Simulation summary

We ran HSE06 hybrid DFT on orthorhombic Sc4MgZn3Sn4 (Imm2, no. 44) and found that its density of states within about 0.4 eV of the Fermi level is 0.355 states/eV per atom. We ran r2SCAN meta-GGA on orthorhombic FeCo5Al3Si3 (Imm2, no. 44) (remark: doubtful) and found that its density of states within about 0.4 eV of the Fermi level is 0.269 states/eV per atom, its spin polarisation near the Fermi level is 55.60 %, its highest zone-centre vibration of the computed cell is 411.4 cm⁻¹, its largest spin moment on one atom is 0.852 μB and its energy of mixing from Co2AlSi and Fe2AlSi in the Fm-3m structure is 0.357 meV/atom.